Computed values

DFT-r2SCAN run on Ti₂Ge (No. 62) finished: principal EFG component Vzz at the Ge site = -5.31 ×10²¹ V/m², EFG asymmetry parameter η at the Ge site = 0.02, abs(CQ) for Ge = 25.2 MHz, highest NQR transition frequency for Ge = 4.20 MHz
r²SCAN+rVV10 run on CsLuFeS₃ (No. 63) finished: principal EFG component Vzz at the Cs site = 7.61 ×10²¹ V/m², EFG asymmetry parameter η at the Cs site = 0.62, abs(CQ) for Cs = 0.631 MHz, highest NQR transition frequency for Cs = 0.130 MHz, principal EFG component Vzz at the Lu site = 7.01 ×10²¹ V/m², EFG asymmetry parameter η at the Lu site = 0.57
DFT-r2SCAN run on Hf₄ZnAlC₂ (No. 187) finished: principal EFG component Vzz at the Zn site = -13.0 ×10²¹ V/m², EFG asymmetry parameter η at the Zn site = 0.00, abs(CQ) for Zn = 38.4 MHz, highest NQR transition frequency for Zn = 11.5 MHz, principal EFG component Vzz at the Al site = -5.10 ×10²¹ V/m², EFG asymmetry parameter η at the Al site = 0.00
r²SCAN+U run on Tl2GaPuBr6 (P21/c) finished: principal EFG component Vzz at the Tl site = 4.25 ×10²¹ V/m², EFG asymmetry parameter η at the Tl site = 0.82, principal EFG component Vzz at the Ga site = 0.76 ×10²¹ V/m², EFG asymmetry parameter η at the Ga site = 0.20, abs(CQ) for Ga = 3.14 MHz, highest NQR transition frequency for Ga = 1.58 MHz
DFT-r2SCAN run on Ca₂AgGa₆Sn (No. 115) finished: principal EFG component Vzz at the Sn site = -7.63 ×10²¹ V/m², EFG asymmetry parameter η at the Sn site = 0.00
r²SCAN+rVV10 run on Rb₃NiO₂ (No. 136) finished: principal EFG component Vzz at the Ni site = 16.2 ×10²¹ V/m², EFG asymmetry parameter η at the Ni site = 0.99, abs(CQ) for Ni = 63.5 MHz, highest NQR transition frequency for Ni = 36.5 MHz, principal EFG component Vzz at the O site = -4.24 ×10²¹ V/m², EFG asymmetry parameter η at the O site = 0.29
DFT-r2SCAN run on Nb₂RuPtSn₂ (No. 122) finished: principal EFG component Vzz at the Nb site = -1.94 ×10²¹ V/m², EFG asymmetry parameter η at the Nb site = 0.80, abs(CQ) for Nb = 15.0 MHz, highest NQR transition frequency for Nb = 2.37 MHz, principal EFG component Vzz at the Ru site = 1.10 ×10²¹ V/m², EFG asymmetry parameter η at the Ru site = 0.00
r²SCAN+rVV10 run on Ba₂RhInN (No. 123) finished: principal EFG component Vzz at the N site = -5.13 ×10²¹ V/m², EFG asymmetry parameter η at the N site = 0.00, abs(CQ) for N = 2.54 MHz, highest NQR transition frequency for N = 1.90 MHz
r²SCAN+rVV10 run on Mn₂PtS₆ (No. 12) finished: principal EFG component Vzz at the Mn site = 0.60 ×10²¹ V/m², EFG asymmetry parameter η at the Mn site = 0.17, abs(CQ) for Mn = 4.79 MHz, highest NQR transition frequency for Mn = 1.43 MHz
r²SCAN+rVV10 run on K2CeSb2S6 (C2/m) finished: principal EFG component Vzz at the K site = -1.64 ×10²¹ V/m², EFG asymmetry parameter η at the K site = 0.28, abs(CQ) for K = 2.39 MHz, highest NQR transition frequency for K = 1.21 MHz, principal EFG component Vzz at the Sb site = 2.40 ×10²¹ V/m², EFG asymmetry parameter η at the Sb site = 0.70
DFT-r2SCAN run on YSc₃As₄ (No. 65) finished: principal EFG component Vzz at the Y site = -0.24 ×10²¹ V/m², EFG asymmetry parameter η at the Y site = 0.72
DFT-r2SCAN run on CaFe₄As₃ (No. 62) finished: principal EFG component Vzz at the Ca site = 1.26 ×10²¹ V/m², EFG asymmetry parameter η at the Ca site = 0.88, abs(CQ) for Ca = 1.25 MHz, highest NQR transition frequency for Ca = 0.245 MHz
DFT-r2SCAN run on Mn2Fe2NiIrAl2 (P-4m2) finished: principal EFG component Vzz at the Mn site = -2.75 ×10²¹ V/m², EFG asymmetry parameter η at the Mn site = 0.79, abs(CQ) for Mn = 21.9 MHz, highest NQR transition frequency for Mn = 6.00 MHz, principal EFG component Vzz at the Ni site = -1.63 ×10²¹ V/m², EFG asymmetry parameter η at the Ni site = 0.64
DFT-r2SCAN run on SrLa₃Ir (No. 74) finished: principal EFG component Vzz at the Sr site = 1.27 ×10²¹ V/m², EFG asymmetry parameter η at the Sr site = 0.11, abs(CQ) for Sr = 9.34 MHz, highest NQR transition frequency for Sr = 1.56 MHz
DFT-r2SCAN run on LaPd₈Al₄ (No. 139) finished: principal EFG component Vzz at the La site = -1.75 ×10²¹ V/m², EFG asymmetry parameter η at the La site = 0.00, abs(CQ) for La = 8.72 MHz, highest NQR transition frequency for La = 1.87 MHz, principal EFG component Vzz at the Al site = 1.81 ×10²¹ V/m², EFG asymmetry parameter η at the Al site = 0.02
DFT-r2SCAN run on YCuMg₃₀O₃₂ (No. 123) finished: principal EFG component Vzz at the Y site = 1.57 ×10²¹ V/m², EFG asymmetry parameter η at the Y site = 0.00, principal EFG component Vzz at the Cu site = -0.111 ×10²¹ V/m², EFG asymmetry parameter η at the Cu site = 0.00, abs(CQ) for Cu = 0.591 MHz, highest NQR transition frequency for Cu = 0.296 MHz